DFT results

Calculations on ScNiO3 (space group P4mm) with DFT (LDA) yield a density of states within about 0.2 eV of the Fermi level of 0.288 states/eV per atom. With revPBE, we obtain for AgInOS (space group P3m1) (at 2 GPa) a density of states within about 0.2 eV of the Fermi level of 0.416 states/eV per atom and a mean Fermi velocity of 2.769 10⁵ m/s. With r2SCAN+rVV10, we obtain for a two-dimensional structure of TaWS2Te2 a density of states within about 0.2 eV of the Fermi level of 0.523 states/eV per atom. With optB86b-vdW, we obtain for Co2GeSi (space group P21/m, #11) a density of states within about 0.2 eV of the Fermi level of 0.604 states/eV per atom, a spin polarisation near the Fermi level of -10.96 % and a largest spin moment on one atom of 0.296 μB. Calculations on CuGaOTe (space group P3m1) (at 1.5 GPa) with PBE+U yield a density of states within about 0.2 eV of the Fermi level of 0.434 states/eV per atom and a mean Fermi velocity of 4.746 10⁵ m/s. With DFT-r2SCAN, we obtain for HTiS2 (space group Cmcm, #63) a density of states within about 0.2 eV of the Fermi level of 0.394 states/eV per atom. With revTPSS, we obtain for Ta3W2Al5 (space group P4/mmm, #123) a density of states within about 0.2 eV of the Fermi level of 0.560 states/eV per atom. Calculations on Ni4Si3Ge (space group Pm, #6) ((010) in-plane biaxial strain of -1.2%) with DFT-PBEsol yield a density of states within about 0.2 eV of the Fermi level of 0.253 states/eV per atom and a mean in-plane stress, positive in tension of -1.736 GPa. With DFT-r2SCAN, we obtain for AuCu (space group Pmmn, #59) a density of states within about 0.2 eV of the Fermi level of 0.254 states/eV per atom and a mean Fermi velocity of 11.15 10⁵ m/s. With WC, we obtain for In3SbBi2 (space group P3m1, #156) (remark: doubtful) a density of states within about 0.2 eV of the Fermi level of 0.064 states/eV per atom. Calculations on Ta3Mg (space group Pm-3n, #223) with WC yield a density of states within about 0.2 eV of the Fermi level of 1.325 states/eV per atom. Calculations on InSb2P3 (space group Imm2, #44) (fixed InAl2P3 cell) with DFT-PBE yield a density of states within about 0.2 eV of the Fermi level of 0.354 states/eV per atom. With DFT-PBEsol, we obtain for TaW3Si3Ge (space group Pmm2, #25) ((100) in-plane biaxial strain of -2.4%) a density of states within about 0.2 eV of the Fermi level of 0.555 states/eV per atom, an energy relative to the unstrained cell of 17.49 meV/atom and a mean in-plane stress, positive in tension of -7.346 GPa. With PW91, we obtain for WHfO4 (space group Cmmm) a density of states within about 0.2 eV of the Fermi level of 0.753 states/eV per atom. Calculations on fluorite-type CoSi2 (space group Fm-3m) (at 2 GPa) with DFT (LDA) yield a density of states within about 0.2 eV of the Fermi level of 0.339 states/eV per atom and a mean Fermi velocity of 7.506 10⁵ m/s. With DFT-PBEsol, we obtain for Nb2ZrO6 (space group Immm, #71) a density of states within about 0.2 eV of the Fermi level of 1.008 states/eV per atom.